Computed values

In2Al3N5 [C2/m], -1% biaxial strain in the (001) plane by DFT (PBEsol) => atomic volume 10.0 A^3/atom